[r2SCAN] RuTi (space group Pm3̄m, #221), osmium substitutional on titanium, rich limits set by the pure elements or spontaneous vacancies, ignoring other compounds (remark: not checked against measurements; may not be converged with the cell's size): defect formation energy of dissolved Os, Ru-rich chemical potentials, bulk Os reference = 1.40 eV, defect formation energy of dissolved Os, Ti-rich chemical potentials, bulk Os reference = 3.10 eV
[r²SCAN+rVV10 on r²SCAN geometries] an extra Y atom in amorphous SiO2 with one OH group to six Si, charge +2, Fermi level at mid-gap, mean over cells' lowest sites (remark: not checked against measurements; the glass is a bond-switching model): solution energy with bulk yttrium as the reference state = -1.17 eV, dissolution energy with respect to a free Y atom = -5.51 eV
[PBEsol on r²SCAN geometries] CTa (space group Fm3̄m, #225), hafnium substitutional on tantalum, rich limits set by the pure elements or spontaneous vacancies, ignoring other compounds (remark: not checked against measurements): defect formation energy of dissolved Hf, Ta-rich chemical potentials, bulk Hf reference = -1.80 eV, defect formation energy of dissolved Hf, C-rich chemical potentials, bulk Hf reference = -2.23 eV
[r2SCAN] NTa (space group P6̄m2, #187), indium substitutional on tantalum, rich limits set by the pure elements or spontaneous vacancies, ignoring other compounds (remark: not checked against measurements): defect formation energy of dissolved In, Ta-rich chemical potentials, bulk In reference = 5.32 eV, defect formation energy of dissolved In, N-rich chemical potentials, bulk In reference = 2.66 eV
[PBEsol on r²SCAN geometries] NTi₂ (space group P4₂/mnm, #136), antimony substitutional on nitrogen (remark: not checked against measurements): solution energy of Sb relative to bulk Sb and N₂ = 9.09 eV
[r²SCAN+rVV10 on rescaled r²SCAN geometries] Si₂Ta (space group P6₂22, #180), S bound to the Si vacancy, S next to 5 Ta and 7 Si, including the vacancy's formation, S taken from H2S with release of H2, removed Si referred to the pure element (remark: not checked against measurements): heat of solution without zero-point correction = 1.03 eV, heat of solution with the ZPE correction calculated in r2SCAN = 0.94 eV
[PBE0-D3(BJ) on r²SCAN+rVV10 geometries] a-GeS₂, one CO molecule, at one cell's lowest site, centred 3.59 Å from the nearest atom of the undisturbed glass, closest contact O to S 3.32 Å (remark: not checked against measurements; a learned potential made the glass): solution energy (relative to the free gas, negative if bound) = -0.30 eV
[r2SCAN] K atom dissolved interstitially in amorphous Ni₅₀Ta₅₀, relaxed from the largest voids, mean over sites (remark: not checked against measurements; a learned potential made the glass): solution energy with bulk potassium as the reference state = 6.10 eV, E_sol(TS) of the lowest-barrier hop, ref. bulk K = 7.42 eV
[RPBE on rescaled r²SCAN geometries] AlN₂Ti (space group I4₁/amd, #141), Br bound to the Al vacancy, Br next to 6 N and 3 Ti and 1 Al, one Ti atom moved from its own site to a site of Al, including the vacancy's formation, Br taken from HBr with release of H2, removed Al referred to the pure element (remark: not checked against measurements): heat of solution without zero-point correction = 8.85 eV, heat of solution with the ZPE correction calculated in r2SCAN = 8.87 eV